ZrPdSi (space group P-62m) by DFT-PBEsol → formation energy -1.04 eV per atom
NbVC (space group C2/m), neutral antisite vanadium on the niobium sublattice, 36-atom supercell by DFT-r2SCAN → density of states within about 0.4 eV of the Fermi level 0.541 states/eV per atom
La2Rh3AlSi4 (space group P-4m2), neutral Si vacancy (site 2 of 3), 30-atom cell by DFT-r2SCAN (remark: doubtful: the average over energy may be far from the value at the Fermi level itself, and can even change the other way) → density of states within about 0.4 eV of the Fermi level 0.528 states/eV per atom
lead metastannate (space group R-3), bismuth-for-tin substitution (BiSn), site fraction 1/8 by DFT-PBEsol → net spin moment of the cell 0.998 μB, largest spin moment on one atom 0.145 μB
SrPd6Sb4 (space group P-6m2) by DFT-r2SCAN → density of states within about 0.4 eV of the Fermi level 0.440 states/eV per atom
alpha-PbO2-type tin(IV) oxide, boron-for-tin substitution (BSn), site fraction 1/8 by DFT-HSE06 → substitution energy 2.67 eV
Co5Ni3Ag2 (space group P3m1), Cd substituting for Ag (next to 6 Ag, 3 Co and 3 Ni), 25% Cd by PBEsol+DMFT → largest lasting moment of a d shell in the paramagnet 1.386 μB, largest instantaneous moment of a d shell 1.792 μB
Ti3ZnN (space group Cmcm), P substituting for N, 1 in 6 by DFT-PBEsol → density of states within about 0.4 eV of the Fermi level 0.712 states/eV per atom
PuO (space group R-3m), neutral plutonium-site vacancy (VPu), 28-atom supercell by DFT-PBEsol (remark: doubtful) → density of states within about 0.4 eV of the Fermi level 1.975 states/eV per atom, spin polarisation near the Fermi level 3.87 %
YMn4Si2 (space group Cmmm), neutral Y interstitial, 28-atom cell, from the pure elements by DFT (LDA) (remark: doubtful: it includes the strain energy of another functional's geometry) → formation energy 5.41 eV
Co6AlGe (space group P4/mmm), neutral cobalt-site vacancy (VCo) (site 3 of 3), 32-atom supercell, elemental reference states by SOGGA (remark: doubtful: it includes the strain energy of another functional's geometry) → formation energy 0.76 eV
BeZnMg6S8 (space group Amm2) by DFT-r2SCAN → volume 21.1 Å³ per atom